Calculated properties

formula	method	remark	log10 k∞ at 100 °C (upper limit, k∞ in cm³ molecule⁻¹ s⁻¹)	log10 k∞ at 200 °C (upper limit, k∞ in cm³ molecule⁻¹ s⁻¹)	log10 k∞ at 300 °C (upper limit, k∞ in cm³ molecule⁻¹ s⁻¹)	log10 k∞ at 400 °C (upper limit, k∞ in cm³ molecule⁻¹ s⁻¹)
bimolecular gas-phase exchange WH₃(O)F + BH₃ → WH₄(O) + BH₂F	collision-limit rate theory on ωB97M-V//ωB97X-D3(BJ)	not checked against measurements; no saddle was found, and the real rate may be far lower	-15.0	-13.6	-12.7	-12.0
bimolecular gas-phase exchange InH(CH₃)₂ + AlH₃ → InH₂(CH₃) + AlH₂(CH₃)	collision theory for hard spheres 5 Å across	not checked against measurements; no saddle was found, and the real rate may be far lower	-9.4	-9.3	-9.3	-9.2
the gas-phase ligand exchange Ti(C2H5)F3 + Zn(C2H5)2 → Ti(C2H5)2F2 + Zn(C2H5)F	collision-limit rate theory on PBE0-D3(BJ)//ωB97X-D3(BJ)	not checked against measurements; no saddle was found, and the real rate may be far lower	-22.3	-19.6	-17.8	-16.5
bimolecular gas-phase exchange ScCl₃ + Ga(CH₃)₃ → Sc(CH₃)Cl₂ + Ga(CH₃)₂Cl	collision-limit rate theory on PBE0-D3(BJ)//ωB97X-D3(BJ)	not checked against measurements; no saddle was found, and the real rate may be far lower	-17.4	-15.4	-14.1	-13.2
bimolecular gas-phase exchange AlH₂Cl + BH₃ → AlH₃ + BH₂Cl	collision-limit rate theory on PW6B95-D3(BJ)//ωB97X-D3(BJ)	not checked against measurements; no saddle was found, and the real rate may be far lower; the pair may be trapped as a complex	-17.9	-16.0	-14.8	-14.0
the gas-phase ligand exchange ScH2Cl + BH3 → ScH3 + BH2Cl	collision-limit rate theory on PBE0-D3(BJ)//ωB97X-D3(BJ)	not checked against measurements; no saddle was found, and the real rate may be far lower; the pair may be trapped as a complex	-27.6	-23.7	-21.2	-19.4
the gas-phase protolysis IrCl(CO)3 + HN(CH3)2 → Ir(N(CH3)2)(CO)3 + HCl	collision-limit rate theory on CCSD(T)//ωB97X-D3(BJ)	the same calculation in ωB97M-V missed its lab check on rates; no saddle was found, and the real rate may be far lower	-22.6	-20.1	-18.5	-17.3